Simulation summary

crystal; symmetry; functional; calculated energy band gap [eV]; lab value
TiO2; P42/mnm; dielectric-dependent hybrid r²SCAN; 3.43; band gap = 3.0 eV (rutile, direct)